DFT results

TASK gives foordite SnNb2O6 (-3% isotropic strain within the (001) plane) a calculated E_g^dir of 2.277 eV.
TM gives ScGeSbTe4 in No. 160 (ε_biax = +3% in the (0001) plane, all other strains zero) a calculated E_g^dir of 0.361 eV.